Task: estimate the r²SCAN ΔSCF on r²SCAN+rVV10 geometries result for a surface Pt atom (bonded to 9 Pt, and to W of the adsorbate; 0.3 Å above the adsorbate-free surface's top heavy atom) beside the adsorbed product of the step WF6 → WF5* + F* on clean Pt(111) (coverage 0.94 × 10¹⁴ cm⁻²) (remark: its lab check passed, but had no case like this; the program warned about the relaxation's electronic state; the product may have lower forms).
Answer: core-level Pt 4f7/2 binding energy (from the Fermi level, calibrated to one measured line) 71.84 eV, core-level Pt 4f7/2 binding-energy shift (relative to the substrate's own line) 0.78 eV, initial-state part of the Pt 4f7/2 shift (relative to the substrate's own line) 0.22 eV and final-state (screening) part of the Pt 4f7/2 shift (relative to the substrate's own line) 0.56 eV